First-principles data

rhombohedral TlZnGaO4 (#160), (10-17) surface; r²SCAN (remark: may be polar); surface energy γ 1.19 J m-2
Ta2MnFe3 (P63/mmc), (10-12) surface; r²SCAN; surface energy γ 2.85 J m-2
cubic Ti6Al2C (#225), (311) surface; r²SCAN; surface energy γ 2.14 J m-2
triclinic Hf3SnO8 (#2), (-112) surface; r²SCAN; surface energy γ 1.27 J m-2
triclinic potassium trithiostannate (K2SnS3) (#2), (101) surface; r²SCAN; surface energy γ 0.16 J m-2
rhombohedral Mg2Ni3O8 (#166), (01-12) surface, no spin; r2SCAN+U; surface energy γ 1.38 J m-2
Ge5Te6 (C2/m), (100) surface; r2SCAN+D4; surface energy γ 0.33 J m-2
CuPt-ordered InGaSb2 (R3m), (01-15) surface; r²SCAN; surface energy γ 0.59 J m-2
cubic ScHfRh2 (#225), (110) surface; r²SCAN; surface energy γ 1.54 J m-2
cubic Cs2VCl6 (#225), (211) surface; r²SCAN; surface energy γ 0.16 J m-2
orthorhombic YNi2Ga5 (#71), (121) surface, no spin; r²SCAN; surface energy γ 1.17 J m-2
orthorhombic HfTiIr (#74), (103) surface; r²SCAN; surface energy γ 2.50 J m-2
triclinic K2SnSe3 (#2), (110) surface; r2SCAN+rVV10; surface energy γ 0.22 J m-2
orthorhombic Cs2Mg3SnP4 (#72), (001) surface; r²SCAN; surface energy γ 0.26 J m-2
rock-salt protactinium mononitride, (111) surface; r2SCAN+rVV10; surface energy γ 2.58 J m-2
rhombohedral CoSnF6 (#148), (01-12) surface; r²SCAN (remark: may be polar); surface energy γ 1.07 J m-2
orthorhombic AgGaSeS (#24), (101) surface; r²SCAN; surface energy γ 0.42 J m-2
hexagonal YPd2Al3 (#191), (11-21) surface; r²SCAN; surface energy γ 1.59 J m-2
monoclinic Sc8RuAg2 (#12), (11-1) surface; r²SCAN; surface energy γ 1.37 J m-2
orthorhombic Ti4SiN2 (#63), (131) surface; GGA-PBEsol; surface energy γ 2.17 J m-2
orthorhombic AgSn4 (#68), (041) surface; r²SCAN; surface energy γ 0.45 J m-2
hexagonal La3ZrSb5 (#193), (21-30) surface; r2SCAN+rVV10; surface energy γ 0.87 J m-2
Ba4BiS2 (Cmcm), (130) surface; r²SCAN; surface energy γ 0.37 J m-2
triclinic Hg8Bi (#2), (1-11) surface; r2SCAN+rVV10; surface energy γ 0.52 J m-2